Simulation summary

## C8H18N2Te4 (#12), external pressure of 1 GPa
LDA results
computed smallest direct gap: 0.610 eV

## TiMnFe2Ir2Al2 (#115), P-4m2 ordering, 100% unlike pairs
PBEsol+DMFT results
computed band gap: 0.00 eV

## FeCo4Ni4 (I4/mmm)
PET-OMat-S (machine-learned potential) results
elastic constant C44: 129.7 GPa
Poisson's ratio (Hill average): 0.295
longitudinal speed of sound in a polycrystal: 5.770 km/s
transverse speed of sound in a polycrystal: 3.112 km/s
elastic Debye temperature: 466.8 K

## ZrTaGaC (#164), P-3m1 ordering, 17% unlike pairs
r2SCAN results
formation energy: -0.73 eV per atom